Computed values

We ran rev-vdW-DF2 on CH3C(CH2)NCCH3(a) → CH3C(CH)NCCH3(a) + H(a) on the Si-terminated (111) face of CoSi2 (remark: this method missed its lab check) and found that its barrier height from the adsorbed reactant to the transition state is 0.36 eV.
We ran RPBE//rev-vdW-DF2 on CHCHCHCCHCH(a) → CHCHCCH(a) + C2H2(a) on the ruthenium (10-11) surface and found that its barrier height from the adsorbed reactant to the transition state is 0.62 eV.
We ran optB88-vdW//rev-vdW-DF2 on the reaction Si2H6* → 2 SiH3* on Si-terminated Mo3Si(110) (remark: the same calculation in rev-vdW-DF2 missed its lab check; an adsorbate has partly split; an earlier saddle may be higher) and found that its barrier height from the adsorbed reactant to the transition state is 0.10 eV.
We ran RPBE//rev-vdW-DF2 on the bond-breaking step that turns adsorbed NH2 into adsorbed NH plus hydrogen adatom on Co/Si-terminated CoSi(100) and found that its barrier height from the adsorbed reactant to the transition state is 1.62 eV.
When the reaction MoCp(CO)(NO)* → MoCp(NO)* + CO* on Mo(321) is calculated with rev-vdW-DF2 (remark: this method missed its lab check; the barrier may be far too high, as the path may not begin at the reactant's lowest pose; only an estimate, as no saddle converged), the barrier height from the adsorbed reactant to the transition state is 0.52 eV.
We ran optB88-vdW//rev-vdW-DF2 on CH3C(a) → CH2C(a) + H(a) on the Si-terminated (111) face of NiSi2 (remark: the same calculation in rev-vdW-DF2 missed its lab check) and found that its barrier height from the adsorbed reactant to the transition state is 1.00 eV.
When the reaction cyclo[CCCHCHCHCH]* → CHCHCHCHCC* on Mo/N-terminated β-Mo2N(001) is calculated with RPBE//rev-vdW-DF2, the barrier height from the adsorbed reactant to the transition state is 1.40 eV.
When the NH(a) → H(a) + N(a) dissociation step on the Si-terminated Mo5Si3(110) facet is calculated with r2SCAN+rVV10//rev-vdW-DF2 (remark: the same calculation in rev-vdW-DF2 missed its lab check), the barrier height from the adsorbed reactant to the transition state is 1.63 eV.
When the bond scission of adsorbed AlH2F that gives AlHF* and H* on rhodium (111) is calculated with r2SCAN+rVV10//rev-vdW-DF2 (remark: the same calculation in rev-vdW-DF2 missed its lab check; a bond is so stretched that an adsorbate may be little more than its pieces; the slab's lower magnetic state isn't used), the barrier height from the adsorbed reactant to the transition state is 0.04 eV.
When the reaction Ti(CH3CH(CH3)O)4* → Ti(CH3CH(CH3)O)3(CH3C(CH3)O)* + H* on Si-terminated C49-TiSi2(021) (axes a < c < b) is calculated with RPBE//rev-vdW-DF2 (remark: the reactant is unbound in this method, so this means little), the barrier height from the adsorbed reactant to the transition state is 1.53 eV.
We ran optB88-vdW//rev-vdW-DF2 on the reaction AlH(iPr-amd)* → AlH* + iPr-amd* on Cu(111) (iPr-amd: N,N'-diisopropylacetamidinate) (remark: the same calculation in rev-vdW-DF2 missed its lab check; DFT didn't follow the whole path) and found that its barrier height from the adsorbed reactant to the transition state is 1.59 eV.
We ran optB88-vdW//rev-vdW-DF2 on Al(CH3)3Cl(a) → Al(CH3)2Cl(a) + CH3(a) on the tungsten (110) surface (remark: the same calculation in rev-vdW-DF2 missed its lab check; a bond is so stretched that an adsorbate may be little more than its pieces; the barrier may be far too high, as the path may not begin at the reactant's lowest pose; the path may not begin at the reactant's pose) and found that its barrier height from the adsorbed reactant to the transition state is 1.37 eV.
When the reaction Ta(NH2)Cp(CO)* → TaCp(CO)* + NH2* on N-terminated ε-TaN(10-11) is calculated with optB88-vdW//rev-vdW-DF2 (remark: the same calculation in rev-vdW-DF2 missed its lab check), the barrier height from the adsorbed reactant to the transition state is 0.76 eV.
We ran rev-vdW-DF2 on the elementary step CH3CH* → CH3* + CH* on Si-terminated PtSi(011) (b < a < c setting) (remark: this method missed its lab check) and found that its barrier height from the adsorbed reactant to the transition state is 2.29 eV.
We ran optB88-vdW//rev-vdW-DF2 on the reaction CHNH2* → CNH2* + H* on N/Ti-terminated TiN(100) (remark: the same calculation in rev-vdW-DF2 missed its lab check) and found that its barrier height from the adsorbed reactant to the transition state is 1.32 eV.
When the reaction Al(CH3)3* → Al(CH3)2* + CH3* on Al-terminated θ-CuAl2(001) precovered with 2.2 hfac per nm² (1.83 nm² cell, hfac: hexafluoroacetylacetonate) is calculated with rev-vdW-DF2 (remark: this method missed its lab check on clean surfaces' barriers; the layer rearranges into a lower form than its reference; the surface itself rearranges; counts from the reactant's rearranged layer; the search may have missed a lower arrangement of the layer), the barrier height from the adsorbed reactant to the transition state is 0.55 eV.
When Nb(CH3)3Cl(a) → Nb(CH3)3(a) + Cl(a) on the Si-terminated (10-12) face of NbSi2 is calculated with rev-vdW-DF2 (remark: this method missed its lab check; the barrier may be far too high, as the path may not begin at the reactant's lowest pose), the barrier height from the adsorbed reactant to the transition state is 0.39 eV.
We ran RPBE//rev-vdW-DF2 on the surface reaction Al(CH3)3Cl(a) → Al(CH3)2Cl(a) + CH3(a) over Al-terminated TiAl(110) (γ phase) and found that its barrier height from the adsorbed reactant to the transition state is 0.47 eV.
When the reaction CH3CCHC(CH3)O* → CH3C(CH)O* + CH3C* on Al/Co-terminated CoAl(110) is calculated with r2SCAN+rVV10//rev-vdW-DF2 (remark: the same calculation in rev-vdW-DF2 missed its lab check; the slab's lower magnetic state isn't used), the barrier height from the adsorbed reactant to the transition state is 0.47 eV.
We ran RPBE//rev-vdW-DF2 on CCHCH2CC(ads) → CCH2CHC(ads) + C(ads) on Ir(111) and found that its barrier height from the adsorbed reactant to the transition state is 1.24 eV.
We ran optB88-vdW//rev-vdW-DF2 on CH3N(CH2)CHC(CH2)O dissociation into CH3NCHC(CH2)O and CH2 on the Ni-terminated (100) surface of δ-Ni2Si (lattice axes b < a < c) (remark: the same calculation in rev-vdW-DF2 missed its lab check) and found that its barrier height from the adsorbed reactant to the transition state is 1.13 eV.
When the bond-breaking step that turns adsorbed HCO into adsorbed CH plus oxygen adatom on Al/Sc-terminated Al3Sc(111) is calculated with r2SCAN+rVV10//rev-vdW-DF2 (remark: the same calculation in rev-vdW-DF2 missed its lab check), the barrier height from the adsorbed reactant to the transition state is 0.17 eV.
When the reaction BO* → B* + O* on Si-terminated TaSi2(10-12) is calculated with r2SCAN+rVV10//rev-vdW-DF2 (remark: the same calculation in rev-vdW-DF2 missed its lab check), the barrier height from the adsorbed reactant to the transition state is 0.79 eV.
We ran rev-vdW-DF2 on transfer of the cyclo-CCHCHCHCH ligand from the Ni adatom of Ni(cyclo-CCHCHCHCH)* to the Ni(111) surface (remark: this method missed its lab check; the saddle has no imaginary mode on a rigid slab) and found that its barrier height from the adsorbed reactant to the transition state is 0.81 eV.